DFT results

Within r2SCAN+U, haradaite (SrVSi2O7) is found to have a gap slope with pressure of -3.7 meV/GPa, a computed gap slope with log volume of 0.35 eV, a computed least direct gap slope with log volume of 0.13 eV, a log moment slope with log volume of 0.27 and a hydrostatic bulk modulus of 94.7 GPa.

Within r2SCAN+rVV10, Ba6TeSe2S3 in No. 12 is found to have a gap slope with pressure of -53.8 meV/GPa, a computed gap slope with log volume of 2.23 eV, a computed least direct gap slope with log volume of 2.23 eV and a hydrostatic bulk modulus of 41.4 GPa.

BaLaBiNiO6 in P1 was studied in r2SCAN+U, where its gap slope with pressure equals 2.4 meV/GPa, its computed gap slope with log volume equals -0.31 eV, its computed least direct gap slope with log volume equals -0.28 eV, its log moment slope with log volume equals 0.10 and its hydrostatic bulk modulus equals 129 GPa.

Within r2SCAN+rVV10, C10H10BrClN2OS in No. 2 is found to have a gap slope with pressure of -117 meV/GPa, a computed gap slope with log volume of 1.48 eV, a computed least direct gap slope with log volume of 1.38 eV and a hydrostatic bulk modulus of 12.6 GPa.

Within DFT-r2SCAN, Cs2SeF6 in No. 164 is found to have a gap slope with pressure of -14.0 meV/GPa, a computed gap slope with log volume of 0.33 eV, a computed least direct gap slope with log volume of 0.25 eV and a hydrostatic bulk modulus of 23.6 GPa.

C2H4O6P2Sn2 in No. 14 was studied in r2SCAN+rVV10, where its gap slope with pressure equals -44.8 meV/GPa, its computed gap slope with log volume equals 0.94 eV, its computed least direct gap slope with log volume equals 1.22 eV and its hydrostatic bulk modulus equals 21.0 GPa.

Mg4Zn3Sb2O12 in No. 15 was studied in DFT-r2SCAN, where its gap slope with pressure equals 25.1 meV/GPa, its computed gap slope with log volume equals -3.64 eV, its computed least direct gap slope with log volume equals -3.60 eV and its hydrostatic bulk modulus equals 145 GPa.

Within DFT-r2SCAN, rhombohedral Ca3SiO5 in R3m is found to have a gap slope with pressure of -1.5 meV/GPa, a computed gap slope with log volume of 0.15 eV, a computed least direct gap slope with log volume of 0.15 eV and a hydrostatic bulk modulus of 106 GPa.

Within DFT-r2SCAN, ordered ZrPtSn0.5Ge0.5 in No. 6 is found to have a gap slope with pressure of 10.7 meV/GPa, a computed gap slope with log volume of -1.62 eV, a computed least direct gap slope with log volume of -1.62 eV and a hydrostatic bulk modulus of 151 GPa.

Within DFT-r2SCAN, La2AgF8 in No. 12 is found to have a gap slope with pressure of 20.8 meV/GPa, a computed gap slope with log volume of -0.57 eV, a computed least direct gap slope with log volume of -0.17 eV, a log moment slope with log volume of 0.03 and a hydrostatic bulk modulus of 27.4 GPa.

CaSnWO6 in No. 163 was studied in DFT-r2SCAN, where its gap slope with pressure equals 7.5 meV/GPa, its computed gap slope with log volume equals -0.70 eV, its computed least direct gap slope with log volume equals -1.01 eV and its hydrostatic bulk modulus equals 92.8 GPa.

Within DFT-r2SCAN, LaGaO2S in No. 99 is found to have a gap slope with pressure of 60.4 meV/GPa, a computed gap slope with log volume of -6.12 eV, a computed least direct gap slope with log volume of -6.12 eV and a hydrostatic bulk modulus of 101 GPa.

Within r2SCAN+U, iron ludwigite (Fe3O2(BO3)) in No. 55 is found to have a gap slope with pressure of -6.3 meV/GPa, a computed gap slope with log volume of 1.07 eV, a computed least direct gap slope with log volume of 1.07 eV, a log moment slope with log volume of 0.09 and a hydrostatic bulk modulus of 170 GPa.

Mg2TiSnO6 in No. 146 was studied in DFT-r2SCAN, where its gap slope with pressure equals 20.2 meV/GPa, its computed gap slope with log volume equals -3.69 eV, its computed least direct gap slope with log volume equals -3.41 eV and its hydrostatic bulk modulus equals 183 GPa.

Sr2AlV11O22 in Amm2 was studied in r2SCAN+U, where its gap slope with pressure equals -13.2 meV/GPa, its computed gap slope with log volume equals 2.47 eV, its computed least direct gap slope with log volume equals 2.49 eV, its log moment slope with log volume equals 0.23 and its hydrostatic bulk modulus equals 187 GPa.

Ti2Ni2GaSb in No. 122 was studied in DFT-r2SCAN, where its gap slope with pressure equals 5.3 meV/GPa, its computed gap slope with log volume equals -0.76 eV, its computed least direct gap slope with log volume equals -0.76 eV and its hydrostatic bulk modulus equals 143 GPa.